Within DFT (PBEsol), Ti₂Sr₃O₆ (space group I4/mmm, No. 139) is found to have a density of electronic states g(E) within roughly 0.4 eV on either side of the Fermi level of 0.372 states/eV per atom.

Within r²SCAN+D3(BJ), Bi substituting for Sn (next to 1 S and 5 Se) in VSnS2Se2 (space group Pm) (12.5% Bi) (remark: doubtful: the cells may differ in a second way, such as a distortion that only some of them made, so their differences needn't come from the stated change) is found to have a density of electronic states g(E) within roughly 0.4 eV on either side of the Fermi level of 0.385 states/eV per atom, a spin polarisation near the Fermi level of 61.40 %, a net spin magnetic moment per cell of 7.218 μB and a maximum site-projected spin moment of 1.384 μB.

Iridium substituting for ruthenium in RuKO₃ (space group R3̄m, No. 166) (1 in every 8 substituted) was studied in r2SCAN meta-GGA, where its density of electronic states g(E) within roughly 0.4 eV on either side of the Fermi level equals 0.356 states/eV per atom.

A neutral palladium vacancy defect (site 2 of 5) in InPd₁₄Sb (space group P4/mmm, No. 123) (32-atom host supercell) was studied in HSE06 hybrid DFT, where its density of electronic states g(E) within roughly 0.4 eV on either side of the Fermi level equals 0.726 states/eV per atom.

Strontium substituting for barium (9-fold site) in AuCaBa₂ (space group P4mm, No. 99) (1 in every 16 substituted) was studied in DFT (PBEsol), where its density of electronic states g(E) within roughly 0.4 eV on either side of the Fermi level equals 1.019 states/eV per atom.

Bi₄Ag₃YBa₂ (space group P4̄m2, No. 115) was studied in DFT (PBEsol), where its density of electronic states g(E) within roughly 0.4 eV on either side of the Fermi level equals 0.441 states/eV per atom.

Copper substituting for magnesium in Zn₃AuMg₂ (space group R3̄m, No. 166) (1 in every 8 substituted) was studied in HSE06 hybrid DFT (remark: doubtful), where its density of electronic states g(E) within roughly 0.4 eV on either side of the Fermi level equals 0.190 states/eV per atom.

Within r2SCAN meta-GGA, platinum substituting for arsenic in luzonite Cu₃AsS₄ (1 in every 4 substituted) is found to have a density of electronic states g(E) within roughly 0.4 eV on either side of the Fermi level of 0.286 states/eV per atom.

Within N12, Bi₃Pd₂Zr₄Sb₃ (space group Fmm2, No. 42) is found to have a density of electronic states g(E) within roughly 0.4 eV on either side of the Fermi level of 0.619 states/eV per atom.

Al₂Cu₃Y (space group P6/mmm, No. 191) was studied in r²SCAN-L, where its density of electronic states g(E) within roughly 0.4 eV on either side of the Fermi level equals 0.454 states/eV per atom.

Within HSE06 hybrid DFT, gold substituting for palladium in Zn₆PdCo (space group P4/mmm, No. 123) (1 in every 4 substituted) is found to have a density of electronic states g(E) within roughly 0.4 eV on either side of the Fermi level of 0.333 states/eV per atom.

Within AM05, a neutral molybdenum antisite on the hafnium site in MoHfBa₂O₆ (space group Fm3̄m, No. 225) (40-atom host supercell) is found to have a density of electronic states g(E) within roughly 0.4 eV on either side of the Fermi level of 0.437 states/eV per atom, a spin polarisation near the Fermi level of 5.78 %, a net spin magnetic moment per cell of 0.634 μB and a maximum site-projected spin moment of 0.217 μB.